Simulation summary

| compound | method | remark | shortest bond from adsorbate W to surface Si [Å] | shortest bond from adsorbate W to surface W [Å] | shortest bond from adsorbate I to surface Si [Å] | longest W-I bond length within the adsorbate [Å] |
|---|---|---|---|---|---|---|
| WI<sub>4</sub> adsorbed on the Si-terminated (112) surface of tetragonal WSi<sub>2</sub> | rev-vdW-DF2 | the surface itself rearranges; some starts fell apart, so it may be short-lived | 2.46 | 2.55 | 2.62 | 3.13 |